Computed values

TaWMo4 (Cmmm), -2% biaxial strain parallel to (010) by r2SCAN -> longest Mo bond length in the first coordination shell 2.742 Å, perpendicular strain ε_⊥ along the (010) normal 1.435 %
WMo2 (P-1) by r2SCAN -> longest Mo bond length in the first coordination shell 2.740 Å
InMoO4F (C2/m), pressurized to 3 GPa by r2SCAN -> longest Mo bond length in the first coordination shell 1.760 Å, ΔV/V_0 -12.84 %
BiMoN3 (Cmcm) by HSE06 -> longest Mo bond length in the first coordination shell 1.949 Å
β-ZrMo2O8, uniaxial strain ε = -1.6% along [010] by r2SCAN -> longest Mo bond length in the first coordination shell 2.059 Å, average transverse strain 0.430 %
MoGeO2 (C2/m), -1% biaxial strain in the (010) plane by r2SCAN -> longest Mo bond length in the first coordination shell 2.100 Å, perpendicular strain ε_⊥ along the (010) normal 0.726 %
Mo2TiSi3 (Amm2), uniaxial strain ε = +1.5% along [010] by r2SCAN -> longest Mo bond length in the first coordination shell 3.247 Å, average transverse strain -0.322 %